[PBEsol with the coupling to phonons] La2SeCl2 [R-3m, #166]: γ = 7.03 mJ/(mol K²)